Simulation summary

r2SCAN+rVV10 shifted to the HSE06 gap run on CsNaB2Br8 (P-3) finished: refractive index at 589 nm (across c) = 1.84, refractive index at 589 nm (along c) = 1.83
r2SCAN meta-GGA run on Zr-Au-Bi compound Zr6AuBi (Pm-3) finished: shear modulus = 60.2 GPa, Young's modulus = 153 GPa, Poisson ratio = 0.27, density = 9.03 g/cm³, hydrostatic bulk modulus = 112 GPa, universal anisotropy index = 0.17
r2SCAN meta-GGA run on titanium copper silicide (Ti2CuSi4) (Cmcm) finished: permittivity at 633 nm (ε1) = 6.9, permittivity at 633 nm (ε2) = 24
r2SCAN meta-GGA run on Sc-Ir-Pt-Al compound Sc2IrPtAl4 (Amm2) finished: shear modulus = 58.7 GPa, Young's modulus = 152 GPa, Poisson ratio = 0.29, density = 7.03 g/cm³, hydrostatic bulk modulus = 122 GPa, universal anisotropy index = 0.65
HSE06 hybrid DFT run on YCuS2 (P2/m) finished: computed band gap = 2.11 eV
r2SCAN meta-GGA run on Cu7Ag (Fmmm) finished: permittivity at 633 nm (ε1) = -10, permittivity at 633 nm (ε2) = 7.7
r2SCAN meta-GGA run on iridium palladium antimonide (IrPdSb4) (P2_1/c), 121Sb Mössbauer spectroscopy finished: mean isomer shift against InSb = -0.54 mm/s
r2SCAN+rVV10 run on MgSiF6·6H2O (P21/c) finished: electrons per atom (filled shells, H 1s) = 0.3, band centre from the valence band top (filled shells, H 1s) = -6.04 eV, electrons per atom (filled shells, Si 3p) = 0.6, band centre from the valence band top (filled shells, Si 3p) = -5.04 eV, electrons per atom (filled shells, O 2p) = 5.1, band centre from the valence band top (filled shells, O 2p) = -2.76 eV
r2SCAN meta-GGA run on Na6HCl5 (C2/m) finished: volume = 21.0 Å³ per atom
r2SCAN meta-GGA run on Mn-Pd-Cu compound MnPd6Cu2 (C2/m) finished: nearest neighbours (Mn–Pd) = 2.61 Å, nearest neighbours (Pd–Cu) = 2.61 Å
r2SCAN meta-GGA run on lithium manganese chromium sulfide (Li3MnCr2S6) (C2/m) finished: magnetisation = 0.60 T
r2SCAN+rVV10 run on barium indium telluride (Ba3In2Te6) (C2/c) finished: distance to the next valence band = 0.00 eV
r2SCAN meta-GGA run on copper gold germanide (Cu6Au3Ge) (P2_1/m) finished: states at the Fermi level = 0.28 per eV per atom
r2SCAN+U+rVV10 run on potassium titanium iodide (KTiI3) (P1) finished: electron density of states mass = 9.9 m_e, effective density of conduction states at 300 K = 7.8e+20 per cm³, distance to the next conduction band of its spin = 0.26 eV, distance to the conduction bottom of the other spin = 0.00 eV, hole density of states mass = 9.7 m_e, effective density of valence states at 300 K = 7.6e+20 per cm³
r2SCAN meta-GGA run on strontium hafnium tungsten oxide (SrHfWO6) (P-31c) finished: bulk over shear modulus = 2.22, longitudinal sound speed = 4.82 km/s, transverse sound speed = 2.56 km/s, mean sound speed = 2.86 km/s, Debye temperature = 349 K, minimum lattice thermal conductivity = 0.93 W/(m K)
r2SCAN meta-GGA run on cobalt nickel zinc germanide (CoNiZnGe) (F-43m) finished: volume = 11.8 Å³ per atom